DFT results

crystal  symmetry  case  method  remark  result
MgZrRuRh  F-43m  -  HSE03  -  computed band gap 0.0 eV
monoclinic lanthanum tantalate  P21/c  silicon substituting for oxygen (site 4 of 4), 1 in 16  DFT-HSE06  -  computed widest band gap in the vicinity of the Fermi level 2.742 eV; computed HOMO-LUMO energy gap ΔEHL 1.612 eV
tetragonal Mn-Au compound MnAu3(100) surface  I4/mmm  4.0 Å film  DFT-HSE06  -  work function Φ 4.8 eV
Mg2Cd3Te5  Imm2  (100) surface, 6.9 Å film  DFT-HSE06  -  surface formation energy 0.3 J m-2
AuSn2Sb  R-3m  (10-10) surface, 7.3 Å film  optB86b-vdW  doubtful: it includes the strain energy of another functional's geometry  surface formation energy 0.6 J m-2
SrCaMgAsSb  Cmc21  -  DFT-PBEsol  -  computed direct band gap 1.022 eV
tetragonal Ba-Mg-La compound Ba3Mg4La  P4/mmm  -  DFT-PBEsol  -  formation energy from the elements -0.1 eV per atom
monoclinic rubidium arsenide (Rb3As2)  C2/c  (110) surface plane, 18.9 Å film  HISS  -  density of states N(E) averaged over approximately EF ± 0.2 eV 0.677 states/eV per atom
tetragonal MnHfAs2O8  I-4m2  -  LDA+U  not the ground state  highest spin magnetic moment among all atomic sites 4.638 Bohr magnetons
yttrium gold copper silicide (YAuCuSi2)  -  (100)-oriented film, about 10 Å thick, with Ag for the outermost Au  HISS  -  work function Φ 4.2 eV
monoclinic Cu2CdSnSSe3  Cm  -  r2SCAN0  -  computed HOMO-LUMO energy gap ΔEHL 1.747 eV
CuPS  Pnma  (010) surface, 5.3 Å film  DFT-PBEsol  -  CBM depth below vacuum 3.8 eV